Calculated properties

According to r²SCAN+rVV10, the etch step (*Si)2SiBr2 + Br2(g) → (*Si)SiBr3 + *SiBr (Br2 breaking the Si-Si back bond; once the site has reacted with 1 HBr) on Si(111) with one H on each top Si atom (1.15 nm² cell) (remark: not checked against measurements) has an adsorption energy before reaction (negative if bound) of -0.33 eV and a reaction energy (from the separated reactants to the product, at the best site found) of -1.05 eV.
According to r²SCAN+rVV10, the etch step (*O)2Si(CH3)2 + HF(g) → (*O)SiF(CH3)2 + *OH (HF breaking the Si-O back bond) on amorphous SiO2 with 4.1 Si-CH3 per nm² (at the Si that starts bonded to O at 1.64, O at 1.65, C at 1.84 and C at 1.85 Å, whose 1.65 Å bond breaks, 1.45 nm² cell) (remark: not checked against measurements; one patch of a glass that a learned potential made; one site of one small amorphous model) has an adsorption energy before reaction (negative if bound) of -0.44 eV and a reaction energy (from the separated reactants to the product, at the best site found) of -1.26 eV.